[a learned potential, on a structure that the potential relaxed and DFT didn't] Ti2CuBi3 (P-4m2): volume after relaxation with a machine-learning interatomic potential instead of DFT = 21.39 Å³ per atom, ΔE_f with both energy and relaxation from an ML potential instead of DFT = -0.072 eV per atom, machine-learned force field energy above the hull of competing phases (MLFF-optimised geometry, not optimised by DFT) = 102 meV/atom